DFT results

Task: estimate the HSE12s result for a nanosheet of Hf2SnS6 (No. 162) (1 layer).
Answer: conduction band minimum below the vacuum level 5.67 eV